Calculated properties

r2SCAN+rVV10 gives Fe₂Ga₂S₅ (P6₃/mmc, hexagonal) a theoretical density of 4.03 g/cm^3, a decomposition energy ΔEd (compound minus competing phases) of 41 meV atom⁻¹, an E_coh of 4.14 eV per atom and a N(EF) of 0.56 per eV per atom. r2SCAN meta-GGA gives BaCa₃Mg₈N₈ (C2/m, monoclinic) a theoretical density of 3.38 g/cm^3 and an E_coh of 3.90 eV per atom. r2SCAN+rVV10 gives AuCsIn₃Tl (P4/nmm, tetragonal) a theoretical density of 8.06 g/cm^3, a decomposition energy ΔEd (compound minus competing phases) of 33 meV atom⁻¹, an E_coh of 2.72 eV per atom and a N(EF) of 0.43 per eV per atom. r2SCAN meta-GGA predicts that As₂BaFeGaMn₄ (P4/mmm, tetragonal) has a theoretical density of 6.21 g/cm^3, a decomposition energy ΔEd (compound minus competing phases) of 89 meV atom⁻¹, an E_coh of 3.66 eV per atom and a N(EF) of 0.17 per eV per atom. r2SCAN meta-GGA predicts that Al₄LiMgO₁₆V₆ (C222₁, orthorhombic) has a theoretical density of 4.23 g/cm^3, a decomposition energy ΔEd (compound minus competing phases) of 25 meV atom⁻¹ and an E_coh of 6.13 eV per atom. r2SCAN+rVV10 predicts that MgInAsTe (R3m) has a theoretical density of 4.65 g/cm^3, a decomposition energy ΔEd (compound minus competing phases) of 41 meV atom⁻¹ and an E_coh of 3.16 eV per atom. r2SCAN meta-GGA gives Hf₂MnN₅Sc₂ (C2/m, monoclinic) a theoretical density of 8.34 g/cm^3, a decomposition energy ΔEd (compound minus competing phases) of 13 meV atom⁻¹, an E_coh of 6.62 eV per atom and a N(EF) of 0.17 per eV per atom. r2SCAN meta-GGA predicts that Nb14BeAl6C7 (P63/m) has a theoretical density of 6.39 g/cm^3, a decomposition energy ΔEd (compound minus competing phases) of 40 meV atom⁻¹, an E_coh of 6.57 eV per atom and a N(EF) of 0.37 per eV per atom. r2SCAN+rVV10 gives Pb2MgSe3 (P21/m) a theoretical density of 7.17 g/cm^3, a decomposition energy ΔEd (compound minus competing phases) of 39 meV atom⁻¹ and an E_coh of 3.59 eV per atom. r2SCAN meta-GGA gives BaCoN (P4/mmm, tetragonal) a theoretical density of 5.87 g/cm^3, a decomposition energy ΔEd (compound minus competing phases) of 23 meV atom⁻¹, an E_coh of 4.38 eV per atom and a N(EF) of 0.24 per eV per atom. r2SCAN meta-GGA predicts that C₇Ti₃W₄ (P6₃/mmc, hexagonal) has a theoretical density of 11.18 g/cm^3, a decomposition energy ΔEd (compound minus competing phases) of 17 meV atom⁻¹, an E_coh of 7.62 eV per atom and a N(EF) of 0.06 per eV per atom. r2SCAN meta-GGA predicts that Nb6HgBi (Cmcm) has a theoretical density of 9.76 g/cm^3, an E_coh of 5.13 eV per atom and a N(EF) of 0.818 per eV per atom. r2SCAN+rVV10 gives InO₄V (Pnma, orthorhombic) a theoretical density of 4.70 g/cm^3, a decomposition energy ΔEd (compound minus competing phases) of 15 meV atom⁻¹ and an E_coh of 5.46 eV per atom. When InO4V (phase not stated) is measured, the density is 4.61 g/cm³ (crystalline phase). r2SCAN meta-GGA predicts that ZnSc4Ga2SnS12 (P21) has a theoretical density of 3.12 g/cm^3, a decomposition energy ΔEd (compound minus competing phases) of 47 meV atom⁻¹ and an E_coh of 4.54 eV per atom. r2SCAN+rVV10 gives Na₂SnTe₄Zr (P2/c, monoclinic) a theoretical density of 5.26 g/cm^3, a decomposition energy ΔEd (compound minus competing phases) of -5 meV atom⁻¹ and an E_coh of 3.64 eV per atom. r2SCAN meta-GGA predicts that Hf₉N₁₆Si₈ (P31m, trigonal) (treated as non-magnetic) has a theoretical density of 8.29 g/cm^3, an E_coh of 6.58 eV per atom and a N(EF) of 0.112 per eV per atom. r2SCAN meta-GGA gives AlCo₂W (Fm3̄m, cubic) a theoretical density of 10.83 g/cm^3, a decomposition energy ΔEd (compound minus competing phases) of 75 meV atom⁻¹, an E_coh of 5.45 eV per atom and a N(EF) of 0.44 per eV per atom. r2SCAN meta-GGA gives As₂CaPd₂ (I4/mmm, tetragonal) a theoretical density of 7.07 g/cm^3, a decomposition energy ΔEd (compound minus competing phases) of 15 meV atom⁻¹, an E_coh of 4.00 eV per atom and a N(EF) of 0.35 per eV per atom. r2SCAN meta-GGA gives KO₅PdRbTe (Pmmn, orthorhombic) a theoretical density of 5.35 g/cm^3, a decomposition energy ΔEd (compound minus competing phases) of 5 meV atom⁻¹ and an E_coh of 3.79 eV per atom. r2SCAN meta-GGA gives BaCaMgWO6 (P1) a theoretical density of 6.38 g/cm^3 and an E_coh of 6.04 eV per atom. DFT-LDA gives AlN a theoretical density of 3.33 g/cm^3 and a decomposition energy ΔEd (compound minus competing phases) of -1670 meV atom⁻¹. When AlN (P63mc) is measured, the density is 3230 kg/m³ (wurtzite, 300 K). r2SCAN meta-GGA gives As₃Ga₃HgSe₂Zn (Cm, monoclinic) a theoretical density of 5.96 g/cm^3, a decomposition energy ΔEd (compound minus competing phases) of 21 meV atom⁻¹ and an E_coh of 2.90 eV per atom. r2SCAN meta-GGA gives AcGaN₂ (Pmmn, orthorhombic) a theoretical density of 9.15 g/cm^3 and an E_coh of 4.88 eV per atom. r2SCAN+rVV10 gives LaNbO₄ (I4₁/a, tetragonal) a theoretical density of 5.85 g/cm^3 and an E_coh of 7.20 eV per atom. Experiment gives LaNbO4 (monoclinic, C2/c) a density of 5.906 g/cm³ (powder, X-ray density, XRD unit cell).